At the r2SCAN+SOC level, quartz-type GeO₂ (0001) (13.3 Å slab) shows an EA of 4.81 eV. According to DFT-LDA, a N-on-O substitution (N(O)) (site 4 of 4) in orthorhombic BaSrTi₂O₆ (Amm2) (16.7% N substitution) has a total spin moment per cell of 0.974 μ_B and a maximum spin magnetic moment on a single atom of 0.486 μ_B. At the GGA-PBE level, a neutral vacant N site (Va(N)) in a sheet of AlN (supercell of 32 atoms) shows a work function φ of 2.64 eV. At the GGA-PBE level, a slab cut parallel to the (111) plane of Be₂B (thickness ≈ 11 Å, Mn substituted for the outermost Be) shows a magnetic moment per atom of 0.49 μB per atom. At the GGA-PBEsol level, a Ni-on-Li substitution (Ni(Li)) in tetragonal LiInO₂ (25% Ni-doped, under +1.2% (001) epitaxial strain) (remark: doubtful: the moment doesn't fit the electron count, so bands are partly filled on this k-mesh) shows a total spin moment per cell of 1.209 μ_B and a maximum spin magnetic moment on a single atom of 1.103 μ_B. According to GGA-PBE, rhombohedral Sn₂CGe (11-20) (R3m) (7.9 Å slab) has an EA of 4.03 eV. At the PET-OMAD-S+D3(BJ) (machine-learned potential) level, Sc2GaIn3N6 (C2/m) shows a polycrystalline shear wave velocity of 3.849 km/s and a θ_D from the mean sound velocity of 568.3 K. At the MACE-MPA-0 (machine-learned potential) level, cubic Ga₄SbP₃ (P-43m) shows a highest phonon frequency at q = 0 for the cell used in the calculation of 329.3 cm^-1. At the r2SCAN meta-GGA level, monoclinic HfZr₅N₆ (C2/m) shows a DOS near E_F (about ±0.4 eV) of 0.308 states/eV per atom. At the SCAN level, a Sb-on-vanadium substitution (Sb(V)) in hexagonal MoVS₄ (P-6m2) (1/4 substitution) shows a DOS near E_F (about ±0.4 eV) of 0.140 states/eV per atom, a near-E_F spin polarization of 0.04 %, a total spin moment per cell of 3.746 μ_B and a maximum spin magnetic moment on a single atom of 1.213 μ_B. At the DFT-LDA level, a S-on-N substitution (S(N)) (site 2 of 2) in β-Si₃N₄ (1/16 substitution) shows a total spin moment per cell of 1 μ_B and a maximum spin magnetic moment on a single atom of 0.360 μ_B. According to r2SCAN+D3(BJ), a neutral Zr-on-W antisite defect (Zr(W)) in trigonal WZrS₃Se (P3m1) (supercell of 24 atoms) has an average outward displacement of the defect's nearest neighbors of 0.085 Å and a maximum host-atom displacement of 0.142 Å. At the GGA-PBE level, CoAl2 (P-3m1) shows a lattice parameter a of 2.784 Å and a lattice parameter c of 6.116 Å. At the HSE06@PBE level, a P-on-S substitution (P(S)) (next to 1 Hf and 2 Sn) in orthorhombic HfSnS₄ (Imma) (1/16 substitution) shows a calculated largest eigenvalue gap in the neighborhood of the Fermi level of 0.891 eV, a calculated energy of the lowest unoccupied state relative to the highest occupied state of 0.891 eV, a total spin moment per cell of 1 μ_B and a maximum spin magnetic moment on a single atom of 0.256 μ_B. According to HSE06 hybrid DFT, CdHfCl6 (R3) has a calculated band gap of 5.04 eV. According to mBJ, a Zn-on-Co substitution (Zn(Co)) (next to 6 Co, 1 Ge and 6 Si) in rhombohedral Co₄GeSi₃ (R3) (1/16 substitution) (remark: doubtful: the moment doesn't fit the electron count, so bands are partly filled on this k-mesh) has a total spin moment per cell of 0.859 μ_B and a maximum spin magnetic moment on a single atom of 0.096 μ_B.